Calculated properties

orthorhombic GdMnO3
functional: r2SCAN+U+rVV10
G: 77 GPa
elastic modulus: 200 GPa

Zn3BeO4 (I-42m), N on O's site
functional: r2SCAN, against HSE06's band edges
donor energy level below the bottom of the conduction band: 2.45 eV
acceptor charge transition level referenced to the VBM: 2.02 eV
ionisation energy of the defect's deepest level with respect to the closer band edge: 1.37 eV

LiPdGa2 (Fm-3m, No. 225)
functional: r2SCAN
crystallographic density D_x: 7.37 g/cm^3
energy relative to competing phases: 8 meV atom⁻¹
E_coh: 3.36 eV/atom
total DOS at the Fermi energy: 0.20 per eV per atom

Sr2As (101) surface (I4/mmm, No. 139)
functional: r2SCAN
surface energy: 0.42 J m⁻²

TiO(SO4) (Pnma, No. 62)
functional: HSE06 with spin-orbit coupling where it matters, over all directions
electron effective mass: 1.22 mₑ

Li2SrSiS4 (I-42m, No. 121)
functional: r2SCAN
net magnetization: 0.00 Bohr magnetons per atom

half-Heusler MgPdSb (F-43m, No. 216)
functional: r2SCAN
ΔE for the lowest-energy site swap of two unlike atoms: 1.73 eV

Bi7CoSb24S48 (P1, No. 1)
functional: r2SCAN+rVV10
crystallographic density D_x: 4.99 g/cm^3
energy relative to competing phases: 42 meV atom⁻¹
E_coh: 3.28 eV/atom

Fe5Co (101) surface (Cmmm, No. 65)
functional: r2SCAN
vacuum work function: 4.13 eV

Nb10C7 (C2/m)
functional: LDA
bulk modulus K: 255 GPa

M-DyTaO4
functional: r2SCAN
G: 79 GPa
elastic modulus: 205 GPa
measured: DyTaO4 (phase not stated): Young's modulus 135.45 GPa

MgHgSi2As4 (I-4)
functional: r2SCAN+rVV10
calculated minimum direct band gap: 1.18 eV
calculated fundamental gap including spin–orbit effects: 1.13 eV